Calculated properties

r2SCAN meta-GGA run on MgHfN2 (No. 166) finished: SOC-corrected cohesive energy = 5.99 eV per atom
r2SCAN meta-GGA run on IrF3 (No. 167) finished: SOC-corrected cohesive energy = 3.82 eV per atom
r2SCAN meta-GGA run on double perovskite La2NiIrO6 finished: SOC-corrected cohesive energy = 5.99 eV per atom
r2SCAN meta-GGA run on B-Ta2O5 (C2/c) finished: SOC-corrected cohesive energy = 7.26 eV per atom [expt.: Ta2O5 (rhombic): cohesive energy = 7.1745 eV per atom (0 K)]